Simulation summary

ZrCo<sub>4</sub>Ge<sub>2</sub> (space group P4<sub>2</sub>/mnm, No. 136) by PBEsol → heat of formation -0.42 eV atom⁻¹
GaMo<sub>3</sub>N<sub>5</sub> (space group Cm, No. 8) by r2SCAN → V/N 10.6 A^3/atom
LiLa<sub>2</sub>YHfTiO<sub>9</sub> (space group P-1, No. 2) by r2SCAN → shear elastic modulus 76 GPa, Young's modulus E 191 GPa
Pd<sub>6</sub>CuCd<sub>5</sub> (space group Immm, No. 71) by r2SCAN → net magnetization 0.00 μB/atom
Ag<sub>2</sub>AlBO<sub>4</sub> (space group Pca2<sub>1</sub>, No. 29) by r2SCAN → mass density 6.04 g/cc, energy relative to the most stable decomposition products 83 meV per atom, energy of cohesion 5.21 eV atom⁻¹
GaSn<sub>2</sub>Sb (space group P3m1, No. 156) by r2SCAN+rVV10 → heat of formation -0.04 eV atom⁻¹
Al<sub>7</sub>O<sub>2</sub>F<sub>17</sub> (space group Cc, No. 9) by r2SCAN → net magnetization 0.00 μB/atom
Mg2Hf3Ta2N8H2 (space group Fmmm) by r2SCAN → bulk modulus 232 GPa
Al<sub>2</sub>S<sub>3</sub> (space group I-42d, No. 122) by r2SCAN → bulk modulus 4 GPa
Mg<sub>3</sub>Fe<sub>2</sub>H<sub>14</sub> (space group P-4, No. 81) by r2SCAN → mass density 2.48 g/cc, energy relative to the most stable decomposition products 65 meV per atom, energy of cohesion 2.64 eV atom⁻¹
SrAg<sub>2</sub>Al (space group Pnma, No. 62) by r2SCAN → bulk modulus 57 GPa
Ba2InF7 (space group Pna21) by r2SCAN → V/N 16.1 A^3/atom